DFT results

compound  symmetry  system  functional  remark  result
boron nitride (BN)  P63mc  wurtzite, uniaxial tension along [2-1-10], all other stress components relaxed  r²SCAN  past the first instability in r2SCAN  ΔV/V_0 at 17.5% tensile strain 14.1 %; ΔV/V_0 at 20% tensile strain 16.2 %; ΔV/V_0 at 22.5% tensile strain 18.3 %; ΔV/V_0 at 25% tensile strain 20.4 %; ΔV/V_0 at 27.5% tensile strain 22.6 %
rhodium aluminide (RhAl)  Pm-3m  under uniaxial tension along [100], all other stress components relaxed  r²SCAN  -  ΔV/V_0 at 15% tensile strain 4.6 %; ΔV/V_0 at 17.5% tensile strain 5.5 %; ΔV/V_0 at 20% tensile strain 6.4 %; ΔV/V_0 at 22.5% tensile strain 7.4 %; ΔV/V_0 at 25% tensile strain 8.2 %
InP  F-43m  ordered alloy with Sn on 1 of 8 In sites, neutral In7SnP8 cell of symmetry F-43m, in tension along [111], other stresses relaxed  r²SCAN  -  ΔV/V_0 at 15% tensile strain 8.5 %; ΔV/V_0 at 17.5% tensile strain 10.7 %; ΔV/V_0 at 18.8% tensile strain 11.9 %; ΔV/V_0 at 20% tensile strain 13.3 %
NbN  Fm-3m  in uniaxial strain normal to (111), lateral lattice held  r²SCAN  in r2SCAN the structure is unstable, or nearly so, even before it's strained  ΔV/V_0 at 18% tensile strain 18.0 %; ΔV/V_0 at 21% tensile strain 21.0 %; ΔV/V_0 at 24% tensile strain 24.0 %; ΔV/V_0 at 27% tensile strain 27.0 %; ΔV/V_0 at 30% tensile strain 30.0 %; ΔV/V_0 at 33% tensile strain 33.0 %